Q: What does DFT-HSE06 give for Sr$_{2}$Cu$_{2}$ThS$_{5}$ (space group C2/m)?
A: The total magnetic moment per atom is 0.00 μB/atom.

Q: What does DFT-PBEsol give for CaAl4 (space group I4/mmm)?
A: The calculated energy band gap is 0.00 eV.

Q: What does DFT-r2SCAN give for the (10-1) surface of zabuyelite (Li2CO3) (space group C2/c)?
A: The surface energy per unit area is 0.38 J m⁻².

Q: What does DFT-r2SCAN give for Pd7Au5 (space group C2/m)?
A: The modulus of elasticity in shear is 37 GPa and the Young's modulus of elasticity is 104 GPa.

Q: What does DFT-r2SCAN give for Ti$_{8}$Nb$_{2}$CrSb$_{5}$ (space group I422)?
A: The ΔE$_{f}$ is -0.45 eV per atom.

Task: estimate the DFT-r2SCAN result for Ti$_{2}$TcSi$_{6}$ (space group C222).
Answer: ΔE$_{f}$ -0.51 eV per atom

Task: estimate the DFT-r2SCAN result for the (10-10) surface of NdNi3Ga2 (space group P-62m) (remark: on (10−10), with the saddle 0.61 eV below the gas).
Answer: r2SCAN E$_{act}$ for surface dissociation of H$_{2}$S (gas-phase initial state) 0.00 eV

Q: What does DFT-r2SCAN give for NaBS$_{2}$ (space group R$\bar{3}$c)?
A: The total magnetic moment per atom is 0.00 μB/atom.